Simulation summary

When conduction electrons in AuCoS2 (P63/mmc, no. 194) is calculated with HSE06 + SOC, the Seebeck coefficient at 300 K and a carrier concentration of 1e+18 cm⁻³ is -616 uV/K, the Seebeck coefficient at 300 K and a carrier concentration of 1e+19 cm⁻³ is -419 uV/K, the Seebeck coefficient at 300 K and a carrier concentration of 1e+20 cm⁻³ is -233 uV/K and the Seebeck coefficient at 300 K and a carrier concentration of 1e+21 cm⁻³ is -91 uV/K.
We ran HSE06 + SOC on holes in NNbO2Sr (Ima2, no. 46) and found that its Seebeck coefficient at 300 K and a carrier concentration of 1e+18 cm⁻³ is 666 uV/K, its Seebeck coefficient at 300 K and a carrier concentration of 1e+19 cm⁻³ is 468 uV/K, its Seebeck coefficient at 300 K and a carrier concentration of 1e+20 cm⁻³ is 273 uV/K and its Seebeck coefficient at 300 K and a carrier concentration of 1e+21 cm⁻³ is 104 uV/K.